We ran PBE on copper at the zinc position (CuZn) (site 2 of 4) in CdS3Zn2 (space group #156) (1 in 12) (remark: doubtful: the moment doesn't fit the electron count, so bands are partly filled on this k-mesh) and found that its total magnetization of the cell is 0.750 μB and its maximum local spin moment is 0.252 μB.